| Compound | Symmetry | System | Functional | Binding energy (positive if they attract) (W_Hf(+2) + v_O(+2) → W_Hf–v_O(+4)) [eV] | Binding energy (positive if they attract) (W_Hf(+1) + v_O(+2) → W_Hf–v_O(+3)) [eV] | Binding energy (positive if they attract) (W_Hf(0) + v_O(+2) → W_Hf–v_O(+2)) [eV] | Binding energy (positive if they attract) (W_Hf(0) + v_O(+1) → W_Hf–v_O(+1)) [eV] | Binding energy (positive if they attract) (W_Hf(0) + v_O(0) → W_Hf–v_O(0)) [eV] | Binding energy (positive if they attract) (W_Hf(-1) + v_O(0) → W_Hf–v_O(-1)) [eV] |
|---|---|---|---|---|---|---|---|---|---|
| monoclinic HfO2 | P21/c | W on Hf's site next to a vacancy of O | PBE0 | -0.74 | -0.18 | 0.16 | 0.54 | 0.83 | 1.08 |